DFT results

We ran r2SCAN on the niobium chromium nitride NbCr4N (space group P4/nmm, tetragonal) and found that its net magnetic moment μ is 0.0 μ_B/atom.

When the copper palladium sulfide Cu4Pd12S7 (space group I-43m, cubic) is calculated with r2SCAN, the net magnetic moment μ is 0.0 μ_B/atom.

When KAl11O16F2 (space group R-3m, rhombohedral) is calculated with r2SCAN, the net magnetic moment μ is 0.0 μ_B/atom.

When NH4Mo5S10·2NH3 (space group Pm, monoclinic) is calculated with rev-vdW-DF2, the net magnetic moment μ is 0.0 μ_B/atom.